{"formula": "Sc3RuGa2Al2Zn", "sg": "Amm2", "xc": "LDA", "remark": "doubtful: it includes the strain energy of another functional's geometry", "energy of mixing from Sc3RuGa2Al3 and Sc3RuGa2Zn3 in the P-62m structure [meV/atom]": -0.311}
{"formula": "K2MoO2S2", "sg": "C2/c", "case": "(001) surface, 8.2 Å film", "xc": "r2SCAN+rVV10", "surface energy [J/m²]": 0.26}
{"formula": "NbSe2", "sg": "P63/mmc", "case": "Bi substituting for Nb (site 2 of 2), 1 in 12", "xc": "vdW-DF3-opt2", "substitution energy [eV]": 3.56}
{"formula": "(100)-oriented Li2MgTiO4 surface", "sg": "I-4m2, tetragonal", "case": "10.1 Å thick", "xc": "HSE06", "mean distance to the nearest neighbour [Å]": 1.950, "distance between the film's outermost nuclei [Å]": 8.746, "shortest distance between two atoms [Å]": 1.844}
{"formula": "rhombohedral CrCl3", "case": "2D form, 2 ML", "xc": "rev-vdW-DF2", "cleavage energy [J/m²]": 0.23}
{"formula": "NiS6F2", "sg": "C2/m, monoclinic", "case": "2D form, 1L nanosheet", "xc": "r2SCAN+rVV10", "remark": "not the ground state; doubtful: the k-points may have missed a band edge, or a crossing of bands", "electron affinity [eV]": 4.43}
{"formula": "(110)-oriented GeSiC surface", "sg": "I41md, tetragonal", "case": "3.6 Å thick", "xc": "r2SCAN+SOC", "work function [eV]": 4.69}
{"formula": "BeGePAs", "sg": "I212121, orthorhombic", "case": "silicon atom occupying a phosphorus lattice site (Si_P), sublattice concentration 1/16", "xc": "PBEsol", "remark": "doubtful", "substitution energy [eV]": 1.47}
{"formula": "NaCl-type NpSb", "case": "tin atom occupying an antimony lattice site (Sn_Sb), sublattice concentration 1/16", "xc": "PBEsol", "substitution energy [eV]": 1.23}
{"formula": "LiCNS", "sg": "Pnma, orthorhombic", "case": "neutral lithium vacancy (V_Li), 32 atoms/cell", "xc": "HSE06", "calculated widest gap near the Fermi level [eV]": 4.153, "calculated gap between filled and empty levels [eV]": 0.000}
{"formula": "LaYIrGa", "sg": "Amm2", "case": "(010) surface, 6.2 Å film", "xc": "BEEF-vdW", "work function [eV]": 3.28}
{"formula": "Ti2Pd2AlSb", "sg": "I-42d, tetragonal", "xc": "LDA", "calculated band gap [eV]": 0.58}
{"formula": "KB2SbO6", "sg": "R-3", "case": "neutral Cu interstitial, 40-atom cell", "xc": "BEEF-vdW", "remark": "doubtful: the moment doesn't fit the electron count, so bands are partly filled on this k-mesh", "calculated widest gap near the Fermi level [eV]": 2.384, "calculated gap between filled and empty levels [eV]": 0.000}
{"formula": "La2BiTe", "sg": "R-3m, rhombohedral", "xc": "r²SCAN", "lattice constant a [Å]": 4.661, "lattice constant c [Å]": 22.72, "density [g/cm³]": 7.159, "mean distance to the nearest neighbour [Å]": 3.286, "shortest distance between two atoms [Å]": 3.281}
{"formula": "Na2ThAs2", "sg": "P-3m1, trigonal", "case": "neutral arsenic vacancy (V_As), 45 atoms/cell", "xc": "HSE06", "calculated widest gap near the Fermi level [eV]": 0.815, "calculated gap between filled and empty levels [eV]": 0.000}
{"formula": "MnPt4Ni5", "sg": "P4/m", "case": "neutral Ni vacancy (next to 4 Ni and 8 Pt), 30-atom cell", "xc": "r²SCAN", "density of states within about 0.4 eV of the Fermi level [states/eV per atom]": 0.871, "spin polarisation near the Fermi level [%]": -44.87, "net spin moment of the cell [μB]": 26.68, "largest spin moment on one atom [μB]": 3.761}